First-principles data

rSCAN run on Hf3MoW2N6 in P-62m (remark: doubtful: it includes the strain energy of another functional's geometry) finished: HfWN2–HfMoN2 mixing energy (P-6m2 endmembers as reference) = -0.649 meV per atom
vdW-DF-C09 run on Hf3Mo2WN6 in P-62m (remark: doubtful: it includes the strain energy of another functional's geometry) finished: HfWN2–HfMoN2 mixing energy (P-6m2 endmembers as reference) = -1.715 meV per atom